Simulation summary

| Formula | Space group | System | Theory | Remark | Upper cutoff frequency for 50% of the cumulative phonon thermal conductivity [THz] | Phonon mean free path Λ corresponding to a normalized cumulative thermal conductivity of 50% [nm] |
|---|---|---|---|---|---|---|
| alpha-Al2O3 | - | Mn_{Al} center, charge +1, 3 unpaired electrons, no free-carrier scattering, 1e20 defects/cm³, 300 K, relaxation-time approximation | PBEsol (partly with r²SCAN force constants) + T-matrix and Boltzmann transport | the same calculation in r2SCAN missed its lab check on dopants that give free carriers; the defect's scattering is probably a little low; leaves out scattering by the defect's spin or reorientation | 4.6 | 50 |
| diamond cubic Si | - | Zn_{i} center, neutral, 1e20 defects/cm³, 300 K, relaxation-time approximation | r²SCAN + T-matrix and Boltzmann transport | this method missed its lab check | 1.5 | 1400 |
| wurtzite GaN | P63mc | Cd on Ga's site, charge -1, no free-carrier scattering, 1e20 defects/cm³, 300 K, relaxation-time approximation | r²SCAN + T-matrix and Boltzmann transport | this method missed its lab check on dopants that give free carriers; the defect's scattering is probably a little low | 2.1 | 670 |
| zinc-blende InAs | F-43m, #216 | Sc_{In} center, neutral, 1e20 defects/cm³, 300 K, relaxation-time approximation | r²SCAN + T-matrix and Boltzmann transport | this method missed its lab check; the host's gap nearly or wholly closes in this functional | 0.97 | 320 |
| 4H-SiC | P63mc | Mg on C's site, 4H polytype, quasi-cubic (k) C site, charge +4, Mg relaxed off the site, like an interstitial beside a vacancy, no free-carrier scattering, 1e20 defects/cm³, 300 K, relaxation-time approximation | PBEsol (partly with r²SCAN force constants) + T-matrix and Boltzmann transport | the same calculation in r2SCAN missed its lab check on dopants that give free carriers; the defect's scattering is probably a little low; from a small supercell, whose images affect the defect strongly; rough, as an atom is too loosely held to be harmonic | 3.4 | 530 |
| monoclinic ZrO2 | - | C_{Zr} center, neutral, C relaxed off the site, like an interstitial beside a vacancy, 1e20 defects/cm³, 300 K, relaxation-time approximation | HSE06 (partly with r²SCAN force constants) + T-matrix and Boltzmann transport | the same calculation in r2SCAN missed its lab check; the host's anharmonic force constants fit less well than usual | 2.5 | 26 |
| ZnInGaO4 | R3m, #160 | Hf_{Ga} center, ordered model, charge +1, no free-carrier scattering, 1e20 defects/cm³, 300 K, relaxation-time approximation | PBEsol (partly with r²SCAN force constants) + T-matrix and Boltzmann transport | the same calculation in r2SCAN missed its lab check on dopants that give free carriers; the defect's scattering is probably a little low; the real, disordered material conducts heat much less well | 1.4 | 210 |
| diamond-cubic Ge | Fd-3m | Ta on Ge's site, charge -1, 2 unpaired electrons, no free-carrier scattering, 1e20 defects/cm³, 300 K, relaxation-time approximation | HSE06 (partly with r²SCAN force constants) + T-matrix and Boltzmann transport | the same calculation in r2SCAN missed its lab check on dopants that give free carriers; leaves out scattering by the defect's spin or reorientation; from a small supercell, whose images affect the defect strongly | 0.97 | 810 |